Calculated properties

Within r2SCAN+rVV10 on rescaled rev-vdW-DF2 geometries, interstitial S in the subsurface region of the Ni-terminated δ-Ni2Si (100) surface (axes b < a < c, 1.9 S atoms/nm², most stable site up to 2.15 Å deep) (remark: the same calculation in rev-vdW-DF2 missed its lab check on pure metals; a host atom moved far off its site) is found to have an energy relative to adsorbed S of 2.73 eV.